When Zn at the coincidence-site interface formed by Ru(0001) and WC-structure TaN(0001) with Ta termination (lowest-energy site, one solute atom per 1.01 nm², 16:13 surface unit cell match, twist angle 13.9°, TaN strain 2.2% and 2.2%) is calculated with r2SCAN (remark: an idealized interface, with no sites tried inside the TaN), the nearest Ru neighbour distance from the Zn solute is 2.50 Å, the nearest Ta neighbour distance from the Zn solute is 2.55 Å, the Bader partial charge of the Zn impurity atom is 0.09 e and the Zn solute Voronoi volume is 14.1 Å3.